C on the N site adjacent to H at an interstitial site (C_N–H_i) in B1 N1 [F-43m] (defect charge of 0) was studied in r2SCAN (remark: such values missed their lab check, which had only other elements), where its initial-state B 1s binding-energy shift from the perfect crystal (mean over 2 atoms 1.5 Å from the defect's centre) equals 0.07 eV, its initial-state B 1s binding-energy shift from the perfect crystal (one atom 1.9 Å from the defect's centre) equals -0.85 eV, its initial-state B 1s binding-energy shift from the perfect crystal (one atom 2.0 Å from the defect's centre) equals -0.70 eV, its initial-state B 1s binding-energy shift from the perfect crystal (one atom 2.5 Å from the defect's centre) equals 0.22 eV and its initial-state B 1s binding-energy shift from the perfect crystal (one atom 2.6 Å from the defect's centre) equals 0.20 eV.